First-principles data

amorphous oxide with a metal composition of In:Ga:Zn = 10:1:1, O vacancy holding one H (charge 0; with one electron trapped on metals); LAK on r²SCAN geometries (remark: not checked against measurements; a learned potential made the glass; such forms are almost never the stable ones; most sites may ionize in a larger cell; some sites have a separate and much higher structure than the next lower charge's); standard deviation σ of the entire electron paramagnetic resonance spectrum due to indium, gallium and hydrogen hyperfine splittings, mean of 6 sites 512.6 mT; narrowest overall EPR linewidth (standard deviation) from In, Ga and H hyperfine interactions across 6 sites 262.3 mT; standard deviation σ of the entire electron paramagnetic resonance spectrum due to indium, gallium and hydrogen hyperfine splittings, largest of 6 sites 725.3 mT; 1σ spread of ΔB_rms for the full ESR pattern from In, Ga and H hyperfine splittings (6 sites) 184.0 mT
amorphous gallium-zinc oxide (1:5 Ga:Zn), O vacancy holding one H (charge 0; as H on metal; the missing O was bonded to 2 Ga and 1 Zn; nearest metals Ga at 1.7 Å, Zn at 2.0 Å, Ga at 2.9 Å, Zn at 3.0 Å and Zn at 3.3 Å); r²SCAN (remark: not checked against measurements; a learned potential made the glass; it may ionize in a larger cell; this form is never the stable one in HSE06); rms width of the whole ESR spectrum from In, Ga and H hyperfine coupling 1.9 mT; standard deviation of the full EPR spectrum due to In, Ga and H hyperfine splittings excluding the largest-contributing nucleus 1.5 mT; normalized participation ratio of the spin density (~150-atom cell) 0.042
amorphous gallium-zinc oxide (2:1 Ga:Zn), O vacancy holding one H (charge 0; as H on metal; the missing O was bonded to 2 Ga and 1 Zn; nearest metals Zn at 1.7 Å, Ga at 2.1 Å, Ga at 2.5 Å, Ga at 3.0 Å and Ga at 3.2 Å); LAK on r²SCAN geometries (remark: not checked against measurements; a learned potential made the glass; it may ionize in a larger cell; this form is never the stable one in HSE06); rms width of the whole ESR spectrum from In, Ga and H hyperfine coupling 123.3 mT; standard deviation of the full EPR spectrum due to In, Ga and H hyperfine splittings excluding the largest-contributing nucleus 2.6 mT; normalized participation ratio of the spin density (~170-atom cell) 0.027
amorphous In-Ga-Zn oxide (In:Ga:Zn = 1:2:1), O vacancy with two H 2.4 and 2.7 Å away (charge +1; as H2; the missing O was bonded to 1 In, 1 Ga and 1 Zn; the metals nearest to the vacant site are Ga at 2.0 Å, Zn at 2.0 Å, In at 2.9 Å, Ga at 3.1 Å and Ga at 3.2 Å); HSE06 on r²SCAN geometries (remark: not checked against measurements; a learned potential made the glass; this form is never the stable one in HSE06); rms width of the whole ESR spectrum from In, Ga and H hyperfine coupling 85.0 mT; standard deviation of the full EPR spectrum due to In, Ga and H hyperfine splittings excluding the largest-contributing nucleus 11.7 mT; normalized participation ratio of the spin density (~170-atom cell) 0.028
amorphous InGaZnO₄ with a low mass density of 5.53 g cm⁻³, O vacancy holding one H (charge 0; with one electron trapped on metals); HSE06 on r²SCAN geometries (remark: not checked against measurements; a learned potential made the glass; such forms are almost never the stable ones; most sites may ionize in a larger cell; some sites aren't minima in HSE06); standard deviation σ of the entire electron paramagnetic resonance spectrum due to indium, gallium and hydrogen hyperfine splittings, mean of 26 sites 443.3 mT; narrowest overall EPR linewidth (standard deviation) from In, Ga and H hyperfine interactions across 26 sites 58.0 mT; standard deviation σ of the entire electron paramagnetic resonance spectrum due to indium, gallium and hydrogen hyperfine splittings, largest of 26 sites 916.3 mT; 1σ spread of ΔB_rms for the full ESR pattern from In, Ga and H hyperfine splittings (26 sites) 230.4 mT
amorphous indium-gallium oxide (2:1 In:Ga), O vacancy (charge +1); HSE06 on r²SCAN geometries (remark: not checked against measurements; a learned potential made the glass; such forms are almost never the stable ones; most sites may ionize in a larger cell; some sites aren't minima in HSE06; some sites ionize in HSE06); standard deviation σ of the entire electron paramagnetic resonance spectrum due to indium, gallium and hydrogen hyperfine splittings, mean of 17 sites 212.7 mT; narrowest overall EPR linewidth (standard deviation) from In, Ga and H hyperfine interactions across 17 sites 65.9 mT; standard deviation σ of the entire electron paramagnetic resonance spectrum due to indium, gallium and hydrogen hyperfine splittings, largest of 17 sites 453.1 mT; 1σ spread of ΔB_rms for the full ESR pattern from In, Ga and H hyperfine splittings (17 sites) 113.9 mT
amorphous oxide with a metal composition of In:Ga:Zn = 2:3:1, O vacancy holding one H (charge 0; as H on metal; the missing O was bonded to 1 In, 2 Ga and 1 Zn; nearest metals Ga at 1.8 Å, Ga at 2.2 Å, In at 2.4 Å, Zn at 2.9 Å and Ga at 3.6 Å); LAK on r²SCAN geometries (remark: not checked against measurements; a learned potential made the glass; it may ionize in a larger cell; this form is never the stable one in HSE06); rms width of the whole ESR spectrum from In, Ga and H hyperfine coupling 125.9 mT; standard deviation of the full EPR spectrum due to In, Ga and H hyperfine splittings excluding the largest-contributing nucleus 26.3 mT; normalized participation ratio of the spin density (~170-atom cell) 0.042